single oxygen vacancy near the interface between (100)-oriented orthorhombic Hf0.5Zr0.5O2 and the amorphous SiO2 beneath it, 1.9 Å into the amorphous SiO2 from interface 1, at a site bonded to 2 Si | TASK (remark: one site in one model; a metastable level in HSE06; the defect moves or rebonds away from this site; a nearby site is lower; a lower state of another sort isn't counted; not converged with the cell's size; the same calculation in HSE06 missed its lab check) | Fermi energy, from the orthorhombic Hf0.5Zr0.5O2 VBM, at which charge states +2 and +1 are equally stable 3.76 eV
single oxygen vacancy near the interface between (100)-oriented orthorhombic Hf0.5Zr0.5O2 and the amorphous Al2O3 beneath it, 0.0 Å into the amorphous Al2O3 from interface 1, at a site bonded to 2 Al + 1 Hf + 1 Zr | TASK (remark: one site in one model; the same calculation in HSE06 missed its lab check) | Fermi energy, from the orthorhombic Hf0.5Zr0.5O2 VBM, at which charge states +1 and 0 are equally stable 4.13 eV